Simulation summary

We ran DFT (LDA) on Pd2Au7 (P-31m) and found that its density of states within about 0.4 eV of the Fermi level is 0.382 states/eV per atom.

When hexagonal hafnium diboride is calculated with DFT-r2SCAN, the density of states within about 0.4 eV of the Fermi level is 0.090 states/eV per atom, the Drude plasma energy (mean over directions) is 4.822 eV, the Drude plasma energy (in the basal plane) is 4.895 eV, the Drude plasma energy (along c) is 4.672 eV, the resistivity times mean free path, ρλ (mean over directions) is 21.81 10⁻¹⁶ Ω m² and the resistivity times mean free path, ρλ (in the basal plane) is 21.18 10⁻¹⁶ Ω m².